Relaxed structures from a DFT study of SiH2Cl adsorbed on Si-terminated tetragonal WSi2(112) precovered with 16.9 F per nm²

They can include metastable forms and reference structures, such as a clean host or a free molecule. Learned potentials proposed many of the starting structures, and made any amorphous part.

A slab (ClF21H2Si61W24), relaxed in rev-vdW-DF2 with the first 48 atoms held:
109
Lattice="12.8777 0 0 -3.2607 9.6582 0 0 0 25" pbc="T T F"
Si 3.079 3.092 6
Si 9.518 3.092 6
Si -0.154 6.311 6
Si 6.285 6.311 6
Si 3.051 9.531 6
Si 9.49 9.531 6
Si 5.51 2.3 6.67
Si 11.949 2.3 6.67
Si 2.276 5.519 6.67
Si 8.715 5.519 6.67
Si -0.957 8.739 6.67
Si 5.482 8.739 6.67
W 1.479 1.485 7.322
W 7.918 1.485 7.322
W 4.685 4.705 7.322
W 11.124 4.705 7.322
W 1.451 7.924 7.322
W 7.89 7.924 7.322
Si 3.887 0.671 7.973
Si 10.326 0.671 7.973
Si 0.654 3.89 7.973
Si 7.093 3.89 7.973
Si 3.86 7.109 7.973
Si 10.299 7.109 7.973
Si 3.085 3.098 8.643
Si 9.524 3.098 8.643
Si -0.148 6.317 8.643
Si 6.29 6.317 8.643
Si 3.057 9.537 8.643
Si 9.496 9.537 8.643
W 5.493 2.283 9.294
W 11.932 2.283 9.294
W 2.26 5.503 9.294
W 8.699 5.503 9.294
W -0.973 8.722 9.294
W 5.465 8.722 9.294
Si 1.462 1.468 9.946
Si 7.901 1.468 9.946
Si 4.668 4.688 9.946
Si 11.107 4.688 9.946
Si 1.435 7.907 9.946
Si 7.874 7.907 9.946
Si 3.893 0.676 10.616
Si 10.332 0.676 10.616
Si 0.66 3.896 10.616
Si 7.099 3.896 10.616
Si 3.866 7.115 10.616
Si 10.304 7.115 10.616
W 3.07 3.09 11.249
W 9.503 3.07 11.248
W 6.264 6.281 11.207
W 3.024 9.517 11.238
W -0.172 6.302 11.251
W 9.466 9.508 11.257
Si 5.464 2.25 12.028
Si 11.909 2.234 12.049
Si 8.718 5.441 11.983
Si 2.244 5.491 12.001
Si -1.023 8.701 12.031
Si 5.392 8.72 12.009
Si 1.48 1.5 12.506
Si 7.905 1.473 12.48
Si 4.707 4.714 12.531
Si 11.117 4.685 12.479
Si 1.417 7.94 12.47
Si 7.803 7.839 12.561
W 3.893 0.722 13.232
W 0.698 3.949 13.176
W 7.143 3.898 13.196
W 3.841 7.118 13.242
W 10.316 7.124 13.228
W 10.33 0.677 13.252
Si 6.236 6.226 13.726
Si 2.625 2.717 14.284
Si -0.637 5.733 14.283
Si 8.974 2.446 14.377
Si 2.481 8.862 14.397
Si 8.872 8.864 14.367
Si 2.424 5.453 14.679
F 3.711 4.024 14.946
F -0.302 3.064 15.036
F 6.062 3.143 15.044
F 6.674 0.75 15.12
Si 5.226 1.705 15.062
Si 11.698 1.662 15.08
Si 8.394 4.889 15.073
F 9.312 6.254 15.106
F 0.217 7.251 15.148
Si -1.273 8.14 15.059
F 5.992 9.227 15.052
F -0.475 9.585 15.059
F 9.879 3.926 15.196
F 0.249 0.708 15.254
Si 5.038 7.874 15.386
F 2.178 2.344 15.804
F -1.016 5.343 15.827
F 8.542 2.061 15.89
F 8.408 8.469 15.867
F 1.951 8.648 15.916
F 6.118 6.89 16.122
F 4.798 1.694 16.587
F 11.215 1.697 16.59
F 7.883 4.817 16.567
F -1.722 8.079 16.579
F 4.317 8.406 16.706
Si 1.994 5.442 17.054
H 1.15 4.27 17.403
H 1.411 6.714 17.546
Cl 3.87 5.184 17.888

A slab (ClF21H2Si61W24), relaxed in rev-vdW-DF2 with the first 48 atoms held:
109
Lattice="12.8777 0 0 -3.2607 9.6582 0 0 0 25" pbc="T T F"
Si 3.079 3.092 6
Si 9.518 3.092 6
Si -0.154 6.311 6
Si 6.285 6.311 6
Si 3.051 9.531 6
Si 9.49 9.531 6
Si 5.51 2.3 6.67
Si 11.949 2.3 6.67
Si 2.276 5.519 6.67
Si 8.715 5.519 6.67
Si -0.957 8.739 6.67
Si 5.482 8.739 6.67
W 1.479 1.485 7.322
W 7.918 1.485 7.322
W 4.685 4.705 7.322
W 11.124 4.705 7.322
W 1.451 7.924 7.322
W 7.89 7.924 7.322
Si 3.887 0.671 7.973
Si 10.326 0.671 7.973
Si 0.654 3.89 7.973
Si 7.093 3.89 7.973
Si 3.86 7.109 7.973
Si 10.299 7.109 7.973
Si 3.085 3.098 8.643
Si 9.524 3.098 8.643
Si -0.148 6.317 8.643
Si 6.29 6.317 8.643
Si 3.057 9.537 8.643
Si 9.496 9.537 8.643
W 5.493 2.283 9.294
W 11.932 2.283 9.294
W 2.26 5.503 9.294
W 8.699 5.503 9.294
W -0.973 8.722 9.294
W 5.465 8.722 9.294
Si 1.462 1.468 9.946
Si 7.901 1.468 9.946
Si 4.668 4.688 9.946
Si 11.107 4.688 9.946
Si 1.435 7.907 9.946
Si 7.874 7.907 9.946
Si 3.893 0.676 10.616
Si 10.332 0.676 10.616
Si 0.66 3.896 10.616
Si 7.099 3.896 10.616
Si 3.866 7.115 10.616
Si 10.304 7.115 10.616
W 3.068 3.078 11.241
W 9.503 3.081 11.243
W -0.17 6.297 11.235
W 6.269 6.295 11.236
W 3.027 9.513 11.246
W 9.47 9.513 11.246
Si 2.221 5.47 11.945
Si 8.66 5.475 11.945
Si -1.028 8.685 12.049
Si 5.411 8.683 12.049
Si 5.472 2.233 12.056
Si 11.912 2.233 12.062
Si 1.492 1.496 12.501
Si 7.922 1.491 12.499
Si 4.698 4.696 12.461
Si 11.138 4.699 12.459
Si 1.416 7.929 12.463
Si 7.86 7.933 12.472
W 10.332 0.692 13.235
W 0.683 3.944 13.194
W 7.123 3.949 13.195
W 3.826 7.078 13.243
W 10.266 7.083 13.244
W 3.904 0.687 13.255
Si 2.588 2.64 14.34
Si 9.043 2.659 14.301
Si -0.692 5.682 14.41
Si 5.745 5.689 14.405
Si 8.891 8.814 14.436
Si 2.417 8.748 14.451
Si 2.4 5.391 14.585
Si 8.832 5.415 14.581
F -0.28 3.009 15.014
F 6.177 3.033 15.041
F 3.614 3.94 14.987
F 10.065 3.959 14.962
F -0.505 9.5 15.038
F 5.927 9.509 15.024
F 0.259 0.642 15.14
Si 5.282 1.635 15.087
Si -1.36 8.07 15.094
Si 5.079 8.075 15.084
F 6.708 0.686 15.22
Si 11.638 1.638 15.164
F 0.157 7.188 15.183
F 6.599 7.2 15.172
F 2.113 2.25 15.836
F 8.628 2.261 15.834
F -0.997 5.251 15.945
F 5.435 5.267 15.939
F 2.014 8.518 15.998
F 8.442 8.553 15.978
F 2.095 5.59 16.148
F 8.539 5.591 16.151
F 4.801 1.676 16.596
F -1.748 8.076 16.63
F 4.705 8.092 16.624
Si 11.077 1.715 17.477
H 10.082 0.662 17.799
H 10.601 3.086 17.798
Cl -0.024 1.347 18.451

A slab (ClF21H2Si61W24), relaxed in rev-vdW-DF2 with the first 48 atoms held:
109
Lattice="12.8777 0 0 -3.2607 9.6582 0 0 0 25" pbc="T T F"
Si 3.079 3.092 6
Si 9.518 3.092 6
Si -0.154 6.311 6
Si 6.285 6.311 6
Si 3.051 9.531 6
Si 9.49 9.531 6
Si 5.51 2.3 6.67
Si 11.949 2.3 6.67
Si 2.276 5.519 6.67
Si 8.715 5.519 6.67
Si -0.957 8.739 6.67
Si 5.482 8.739 6.67
W 1.479 1.485 7.322
W 7.918 1.485 7.322
W 4.685 4.705 7.322
W 11.124 4.705 7.322
W 1.451 7.924 7.322
W 7.89 7.924 7.322
Si 3.887 0.671 7.973
Si 10.326 0.671 7.973
Si 0.654 3.89 7.973
Si 7.093 3.89 7.973
Si 3.86 7.109 7.973
Si 10.299 7.109 7.973
Si 3.085 3.098 8.643
Si 9.524 3.098 8.643
Si -0.148 6.317 8.643
Si 6.29 6.317 8.643
Si 3.057 9.537 8.643
Si 9.496 9.537 8.643
W 5.493 2.283 9.294
W 11.932 2.283 9.294
W 2.26 5.503 9.294
W 8.699 5.503 9.294
W -0.973 8.722 9.294
W 5.465 8.722 9.294
Si 1.462 1.468 9.946
Si 7.901 1.468 9.946
Si 4.668 4.688 9.946
Si 11.107 4.688 9.946
Si 1.435 7.907 9.946
Si 7.874 7.907 9.946
Si 3.893 0.676 10.616
Si 10.332 0.676 10.616
Si 0.66 3.896 10.616
Si 7.099 3.896 10.616
Si 3.866 7.115 10.616
Si 10.304 7.115 10.616
W 3.073 3.076 11.244
W 9.495 3.067 11.211
W -0.18 6.291 11.249
W 6.262 6.3 11.231
W 3.029 9.524 11.262
W 9.478 9.512 11.252
Si 11.968 2.231 11.996
Si 2.223 5.458 11.982
Si 8.634 5.51 11.998
Si -1.023 8.686 12.043
Si 5.415 8.69 12.035
Si 5.482 2.255 12.074
Si 1.403 7.907 12.443
Si 1.506 1.481 12.5
Si 7.925 1.521 12.547
Si 4.695 4.708 12.451
Si 7.863 7.92 12.479
Si 11.042 4.628 12.566
W 10.37 0.691 13.187
W 0.701 3.922 13.188
W 3.821 7.097 13.228
W 10.295 7.123 13.244
W 3.934 0.683 13.258
W 7.104 3.986 13.255
Si 9.467 3.02 13.73
Si 2.612 2.635 14.306
Si -0.689 5.673 14.323
Si 5.644 5.729 14.422
Si 2.402 8.747 14.387
Si 8.92 8.91 14.363
Si 2.386 5.404 14.691
F 3.66 3.888 14.921
Si 11.646 1.723 15.035
Si 5.09 8.169 15.031
F 5.941 9.604 14.988
Si 5.342 1.607 15.124
F -0.273 3.064 15.078
F 6.135 3.074 15.117
F 9.334 6.095 15.079
F 6.575 7.225 15.111
Si -1.283 8.094 15.104
F -0.448 9.521 15.079
F 0.223 0.714 15.179
F 6.821 0.829 15.304
F 0.185 7.173 15.281
Si 8.333 4.804 15.411
F 2.126 2.24 15.8
F -1.193 5.24 15.808
F 5.197 5.394 15.947
F 8.476 8.518 15.872
F 2.053 8.585 15.965
F 9.285 3.73 16.179
F 11.126 1.673 16.529
F 4.779 1.614 16.608
F -1.758 8.076 16.616
F 4.736 8.187 16.578
F 7.596 5.375 16.702
Si 2.149 5.59 17.122
H 0.704 5.521 17.458
H 2.764 6.864 17.557
Cl 3.119 4.061 18.093

A slab (ClF21H2Si61W24), relaxed in rev-vdW-DF2 with the first 48 atoms held:
109
Lattice="12.8777 0 0 -3.2607 9.6582 0 0 0 25" pbc="T T F"
Si 3.079 3.092 6
Si 9.518 3.092 6
Si -0.154 6.311 6
Si 6.285 6.311 6
Si 3.051 9.531 6
Si 9.49 9.531 6
Si 5.51 2.3 6.67
Si 11.949 2.3 6.67
Si 2.276 5.519 6.67
Si 8.715 5.519 6.67
Si -0.957 8.739 6.67
Si 5.482 8.739 6.67
W 1.479 1.485 7.322
W 7.918 1.485 7.322
W 4.685 4.705 7.322
W 11.124 4.705 7.322
W 1.451 7.924 7.322
W 7.89 7.924 7.322
Si 3.887 0.671 7.973
Si 10.326 0.671 7.973
Si 0.654 3.89 7.973
Si 7.093 3.89 7.973
Si 3.86 7.109 7.973
Si 10.299 7.109 7.973
Si 3.085 3.098 8.643
Si 9.524 3.098 8.643
Si -0.148 6.317 8.643
Si 6.29 6.317 8.643
Si 3.057 9.537 8.643
Si 9.496 9.537 8.643
W 5.493 2.283 9.294
W 11.932 2.283 9.294
W 2.26 5.503 9.294
W 8.699 5.503 9.294
W -0.973 8.722 9.294
W 5.465 8.722 9.294
Si 1.462 1.468 9.946
Si 7.901 1.468 9.946
Si 4.668 4.688 9.946
Si 11.107 4.688 9.946
Si 1.435 7.907 9.946
Si 7.874 7.907 9.946
Si 3.893 0.676 10.616
Si 10.332 0.676 10.616
Si 0.66 3.896 10.616
Si 7.099 3.896 10.616
Si 3.866 7.115 10.616
Si 10.304 7.115 10.616
W 3.067 3.084 11.231
W 9.502 3.071 11.241
W -0.172 6.302 11.248
W 6.265 6.289 11.238
W 3.035 9.513 11.234
W 9.472 9.518 11.254
Si 5.456 2.244 11.951
Si 11.911 2.251 12.046
Si 8.647 5.45 12.044
Si 2.221 5.473 12.004
Si -0.992 8.706 12.034
Si 5.409 8.657 12.064
Si 7.928 1.471 12.448
Si 4.684 4.711 12.448
Si 1.487 1.504 12.502
Si 11.098 4.697 12.473
Si 1.455 7.939 12.504
Si 7.862 7.916 12.469
W 3.92 0.726 13.195
W 10.33 0.709 13.244
W 0.681 3.941 13.182
W 10.314 7.152 13.216
W 7.062 3.853 13.255
W 3.824 7.067 13.261
Si 2.626 2.661 14.31
Si -0.661 5.74 14.271
Si 8.936 8.935 14.307
Si 8.89 2.438 14.432
Si 2.516 8.984 14.418
Si 5.623 5.494 14.528
Si 5.618 2.143 14.588
Si 2.306 5.456 14.714
F 6.833 0.657 14.94
F 3.567 3.987 15.019
F 9.246 6.241 15.014
Si -1.235 8.168 15.041
F 6.045 9.393 15.024
F -0.391 9.589 15.042
Si 11.693 1.699 15.072
F -0.307 3.098 15.054
Si 8.357 4.839 15.087
F 0.25 7.277 15.114
Si 5.136 7.994 15.091
F 0.276 0.747 15.159
F 9.861 3.908 15.18
F 6.608 7.044 15.187
F 2.197 2.208 15.803
F -1.063 5.389 15.811
F 8.495 8.556 15.823
F 8.558 2.03 15.963
F 2.069 8.721 15.954
F 5.327 5.207 16.09
F 5.358 2.312 16.162
F 11.253 1.677 16.593
F 7.995 4.872 16.628
F -1.684 8.122 16.559
F 4.748 8.05 16.63
Si 2.017 5.687 17.125
H 1.201 6.878 17.453
H 3.398 5.774 17.664
Cl 1.09 4.049 17.963

A slab (ClF21H2Si61W24), relaxed in rev-vdW-DF2 with the first 48 atoms held:
109
Lattice="12.8777 0 0 -3.2607 9.6582 0 0 0 25" pbc="T T F"
Si 3.079 3.092 6
Si 9.518 3.092 6
Si -0.154 6.311 6
Si 6.285 6.311 6
Si 3.051 9.531 6
Si 9.49 9.531 6
Si 5.51 2.3 6.67
Si 11.949 2.3 6.67
Si 2.276 5.519 6.67
Si 8.715 5.519 6.67
Si -0.957 8.739 6.67
Si 5.482 8.739 6.67
W 1.479 1.485 7.322
W 7.918 1.485 7.322
W 4.685 4.705 7.322
W 11.124 4.705 7.322
W 1.451 7.924 7.322
W 7.89 7.924 7.322
Si 3.887 0.671 7.973
Si 10.326 0.671 7.973
Si 0.654 3.89 7.973
Si 7.093 3.89 7.973
Si 3.86 7.109 7.973
Si 10.299 7.109 7.973
Si 3.085 3.098 8.643
Si 9.524 3.098 8.643
Si -0.148 6.317 8.643
Si 6.29 6.317 8.643
Si 3.057 9.537 8.643
Si 9.496 9.537 8.643
W 5.493 2.283 9.294
W 11.932 2.283 9.294
W 2.26 5.503 9.294
W 8.699 5.503 9.294
W -0.973 8.722 9.294
W 5.465 8.722 9.294
Si 1.462 1.468 9.946
Si 7.901 1.468 9.946
Si 4.668 4.688 9.946
Si 11.107 4.688 9.946
Si 1.435 7.907 9.946
Si 7.874 7.907 9.946
Si 3.893 0.676 10.616
Si 10.332 0.676 10.616
Si 0.66 3.896 10.616
Si 7.099 3.896 10.616
Si 3.866 7.115 10.616
Si 10.304 7.115 10.616
W 3.05 3.065 11.248
W 9.493 3.086 11.248
W -0.165 6.294 11.232
W 3.038 9.507 11.242
W 9.475 9.513 11.214
W 6.267 6.303 11.272
Si -0.953 8.662 11.905
Si 5.441 2.227 12.035
Si 11.864 2.303 11.998
Si 8.692 5.49 12.02
Si 2.199 5.439 12.072
Si 5.445 8.702 12.064
Si 1.4 1.45 12.525
Si 7.886 1.474 12.473
Si 4.636 4.68 12.464
Si 11.149 4.727 12.528
Si 1.467 7.905 12.465
Si 7.91 7.956 12.549
W 10.359 7.141 13.148
W 3.87 0.625 13.247
W 10.348 0.749 13.217
W 7.114 3.943 13.202
W 0.648 3.855 13.27
W 3.876 7.151 13.261
Si 9.411 9.472 13.749
Si 5.731 5.707 14.25
Si 8.979 2.56 14.263
Si -0.648 5.881 14.4
Si 2.436 2.267 14.502
Si 2.38 8.839 14.482
Si -1.086 8.853 14.523
F 0.532 6.941 14.928
F 6.033 3.03 15.003
Si 8.451 5.023 15.002
F 9.265 6.477 15.029
Si 5.164 1.616 15.073
F -0.385 2.888 15.101
F 9.914 4.087 15.087
Si 1.961 4.81 15.132
F 2.94 6.148 15.083
Si 5.266 8.098 15.126
F 6.018 9.572 15.104
F 6.632 0.685 15.223
F 3.371 3.766 15.318
F 6.778 7.335 15.262
Si 11.463 1.6 15.496
F 8.491 2.247 15.797
F 5.355 5.372 15.797
F -1.135 5.479 15.895
F 1.895 1.878 15.974
F 2.065 8.463 16.018
F -1.184 8.728 16.117
F 12.429 0.431 16.162
F 8.008 4.976 16.525
F 4.726 1.673 16.598
F 4.744 8.057 16.621
F 1.506 4.827 16.651
Si 10.72 2.29 17.659
H 9.894 3.515 17.743
H 12.019 2.456 18.375
Cl 9.716 0.684 18.473

A slab (F21Si60W24), relaxed in rev-vdW-DF2 with the first 48 atoms held:
105
Lattice="12.8777 0 0 -3.2607 9.6582 0 0 0 25" pbc="T T F"
Si 3.079 3.092 6
Si 9.518 3.092 6
Si -0.154 6.311 6
Si 6.285 6.311 6
Si 3.051 9.531 6
Si 9.49 9.531 6
Si 5.51 2.3 6.67
Si 11.949 2.3 6.67
Si 2.276 5.519 6.67
Si 8.715 5.519 6.67
Si -0.957 8.739 6.67
Si 5.482 8.739 6.67
W 1.479 1.485 7.322
W 7.918 1.485 7.322
W 4.685 4.705 7.322
W 11.124 4.705 7.322
W 1.451 7.924 7.322
W 7.89 7.924 7.322
Si 3.887 0.671 7.973
Si 10.326 0.671 7.973
Si 0.654 3.89 7.973
Si 7.093 3.89 7.973
Si 3.86 7.109 7.973
Si 10.299 7.109 7.973
Si 3.085 3.098 8.643
Si 9.524 3.098 8.643
Si -0.148 6.317 8.643
Si 6.29 6.317 8.643
Si 3.057 9.537 8.643
Si 9.496 9.537 8.643
W 5.493 2.283 9.294
W 11.932 2.283 9.294
W 2.26 5.503 9.294
W 8.699 5.503 9.294
W -0.973 8.722 9.294
W 5.465 8.722 9.294
Si 1.462 1.468 9.946
Si 7.901 1.468 9.946
Si 4.668 4.688 9.946
Si 11.107 4.688 9.946
Si 1.435 7.907 9.946
Si 7.874 7.907 9.946
Si 3.893 0.676 10.616
Si 10.332 0.676 10.616
Si 0.66 3.896 10.616
Si 7.099 3.896 10.616
Si 3.866 7.115 10.616
Si 10.304 7.115 10.616
W 3.073 3.079 11.227
W 9.509 3.089 11.229
W -0.167 6.299 11.228
W 6.272 6.302 11.233
W 3.031 9.518 11.242
W 9.477 9.52 11.228
Si 11.908 2.256 11.96
Si 2.214 5.464 11.964
Si 8.657 5.478 11.966
Si 5.464 2.231 12.081
Si -1.03 8.669 12.075
Si 5.434 8.696 12.057
Si 1.524 1.492 12.475
Si 7.935 1.511 12.502
Si 4.703 4.702 12.461
Si 11.146 4.734 12.474
Si 1.428 7.939 12.471
Si 7.894 7.951 12.508
W 10.36 0.735 13.195
W 0.654 3.873 13.198
W 7.118 3.947 13.197
W 3.842 7.088 13.239
W 10.249 7.08 13.246
W 3.885 0.685 13.274
Si 9.07 2.651 14.344
Si 5.747 5.699 14.409
Si 8.939 8.984 14.438
Si 2.455 2.597 14.478
Si 2.439 8.755 14.464
Si 12.109 2.152 14.583
Si 2.417 5.365 14.576
Si 8.815 5.429 14.61
Si -0.675 5.467 14.572
F 0.393 0.683 14.961
F 6.17 3.024 15.042
F 3.559 3.919 15.001
F 9.997 4.025 15.038
F -0.463 9.408 15.037
F 5.997 9.537 15.002
Si 5.26 1.636 15.104
Si -1.352 7.987 15.105
Si 5.134 8.115 15.067
F 6.692 0.656 15.202
F 0.15 7.068 15.168
F 6.627 7.218 15.171
F 8.614 2.228 15.834
F 5.416 5.276 15.935
F 2.132 2.187 16.002
F 1.988 8.491 15.988
F 8.468 8.723 15.956
F 11.809 2.353 16.143
F -1.007 5.18 16.119
F 2.096 5.598 16.13
F 8.478 5.657 16.161
F 4.826 1.669 16.625
F -1.72 8.017 16.643
F 4.723 8.14 16.596
